[r2SCAN+rVV10] rhombohedral PrAlO₃ (10-14) on a tetragonal CuInS₂ (110) substrate: work of separation (WoS) = 0.827 J/m^2, minimum atom–atom distance between film and substrate = 2.02 Å, potential step due to the interface dipole = -1.00 eV
[r2SCAN+rVV10] tetragonal Rb₂HgO₂ (110) on a tetragonal SnO₂ (101) substrate: work of separation (WoS) = 1.25 J/m^2, minimum atom–atom distance between film and substrate = 2.20 Å, potential step due to the interface dipole = -3.13 eV
[r2SCAN+rVV10] cubic CaO (100) on a cubic BeSe (110) substrate, coincidence cell 2: work of separation (WoS) = 0.273 J/m^2, minimum atom–atom distance between film and substrate = 3.17 Å, potential step due to the interface dipole = -0.0864 eV
[r2SCAN+rVV10] cubic SrF₂ (110) on an orthorhombic PbZrO₃ (001) substrate: work of separation (WoS) = 0.931 J/m^2, minimum atom–atom distance between film and substrate = 2.27 Å, potential step due to the interface dipole = -1.26 eV